Crystal & System & Theory & Remark & Change in apparent activation energy relative to the clean surface, both measured from the gas phase [eV] \\
\hline
the reaction H2O2* → OOH* + H* on Rh(111) precovered with 1.3 hfac per nm² & 1.57 nm² cell, hfac: hexafluoroacetylacetonate & r²SCAN+rVV10//rev-vdW-DF2 & the same calculation in rev-vdW-DF2 missed its lab check on clean surfaces' barriers; only an estimate, as no saddle converged; the slab's lower magnetic state isn't used; a reactant or product has no intact minimum; the clean surface's value is doubtful; the clean surface's cell may differ in width & 0.06 \\
reaction ScCp2Cl* → ScCp2* + Cl* on Al/Sc-terminated Al3Sc(111) precovered with 10.3 Sc per nm² & A = 2.03 nm² & optB88-vdW//rev-vdW-DF2 & the same calculation in rev-vdW-DF2 missed its lab check on clean surfaces' barriers; the program warned about an electronic state; it binds differently on the clean surface & -2.05 \\
reaction Ru(Me-amd)2(CO)2* → Ru(Me-amd)(CO)2* + Me-amd* on Al-terminated RuAl(100) precovered with 1.9 Me-amd per nm² & 1.61 nm² cell, Me-amd: N,N'-dimethylacetamidinate & rev-vdW-DF2 & this method missed its lab check on clean surfaces' barriers; the clean surface was searched harder than the layer; DFT didn't follow the whole path; the clean surface's value is doubtful & -0.09 \\
CH3CH2OH* dissociation to CH2CH2OH* + H* on C6H6/Mo(110) with 1.7 C6H6 species/nm² & A = 1.75 nm² & RPBE//rev-vdW-DF2 & the clean surface's cell may differ in width & 0.27 \\
reaction Rh(CH2CHCH2)(CO)2* → Rh(CH2CHCH2)(CO)* + CO* on Si-terminated MnP-type RhSi(011) (axes b < a < c) precovered with 3.8 CH2CHCH2 per nm² & A = 1.58 nm² & r²SCAN+rVV10//rev-vdW-DF2 & the same calculation in rev-vdW-DF2 missed its lab check on clean surfaces' barriers; the layer has a lower arrangement that the search missed; the layer rearranges into a higher form than its reference, and a lower one may exist; the clean surface's value is doubtful & 0.89 \\
reaction Ni(CH2CHCH2)(Cp)* → Ni(CH2CHCH)(Cp)* + H* on Ni/Si-terminated NiSi(111) precovered with 3.5 CH3 per nm² & A = 1.16 nm² & RPBE//rev-vdW-DF2 & the layer rearranges into a higher form than its reference, and a lower one may exist; DFT didn't follow the whole path; it binds differently on the clean surface & 0.77 \\
dissociation of adsorbed Si2H6 into adsorbed SiH3SiH2 and H on F-covered, Si-terminated tetragonal WSi2(112) (16.9 F nm⁻²) & A = 1.24 nm² & optB88-vdW//rev-vdW-DF2 & the same calculation in rev-vdW-DF2 missed its lab check on clean surfaces' barriers; the layer has a lower arrangement that the search missed; the surface itself rearranges; counts from the reactant's rearranged layer; the top may be too high, as its layer is in a higher form than the reactant's; may include a further rebuilding of the surface; it binds differently on the clean surface & 1.24 \\
reaction SiH3CH3* → CH3* + SiH3* on Ni-terminated δ-Ni2Si(100) (axes b < a < c) precovered with 7.6 CH3 per nm² & A = 1.05 nm² & rev-vdW-DF2 & this method missed its lab check on clean surfaces' barriers; the layer rearranges into a higher form than its reference, and a lower one may exist; the search may have missed a lower arrangement of the layer; only an estimate, as no saddle converged; it binds differently on the clean surface; the clean surface's value is doubtful & 2.96 \\